Computed values

When orthorhombic TiBrI2 [Ama2] is calculated with PBEsol+DMFT, the computed band gap is 0.0 eV. When cubic LiMgPdSn [F-43m] is calculated with DFT (PBEsol), the computed band gap is 0.0 eV.